1. Zr(NEtMe)4 adsorbed on dried amorphous SiO2, with strained, exposed Si and 1.4 free OH per nm², coverage 0.69 per nm², intact: r2SCAN+rVV10 (remark: one small patch, and a learned potential made the glass; the surface is metastable, as it has a lower form; at best metastable, as a reacted form is lower in r2SCAN+rVV10) deformation energy of the substrate 1.92 eV, adsorbate deformation energy 1.39 eV, ΔE_int of the deformed adsorbate and slab -6.12 eV, nonlocal correlation contribution to the adsorption energy (dispersion) -0.79 eV